| Crystal | Space group | System | Theory | Remark | Result |
|---|---|---|---|---|---|
| Y$_{6}$FeSb$_{2}$ (yttrium iron antimonide) | #189 | - | DFT-LDA | - | energy of formation -0.63 eV/atom |
| KF$_{5}$ (potassium fluoride) | #141 | - | PET-MAD-S 1.6 (machine-learned potential) | doubtful: it relaxed to a cell whose proportions differ from the given one's by over 8% | volume 16.1 Å³/atom |
| HgZnTe$_{2}$ (mercury zinc telluride) | #156 | - | HSE | doubtful: it includes the strain energy of another functional's geometry | energy of formation -0.41 eV/atom |
| AlSrGeH | #156 | - | MS2 | - | hole mass (harmonic mean over directions) 1.150 m_e |
| Ti$_{2}$Co$_{4}$GeAl | #123 | - | r²SCAN | - | density of states within about 0.2 eV of the Fermi level 0.329 states/eV per atom; spin polarisation near the Fermi level 97.88 %; largest spin moment on one atom 1.041 μB |
| Zn$_{4}$O$_{3}$S | #121 | uniaxially strained by -0.8% along [110] | GGA-PBEsol | - | mean electron mass 0.12 m_e |
| UCo$_{6}$Ge$_{6}$ (uranium cobalt germanide) | #191 | - | rVV10 | - | energy of formation -0.16 eV/atom |
| Sn$_{2}$MgPbSeS$_{3}$ | #8 | - | HSE | - | calculated band gap 0.78 eV |